Computed values

According to HSE06 hybrid DFT, Rb3Lu2InO6 in Cm, no. 8 has an average volume per atom of 16.2 Å3/atom.